Computed values

B3LYP-D4/C-PCM run on reaction intermediate for cleavage of the In–N bond in In(OH)F(H₂O)-NHIn(OH)₂(H₂O) (InN cluster model) by HCl in aqueous solution, 3 further explicit waters, etchant at 1 mol/L, its parts already together, a path on which the metal first binds the new group; at this point: with the bond whole and a new group other than water on the metal finished: angle between the new bond and the bond to the leaving group = 99 degrees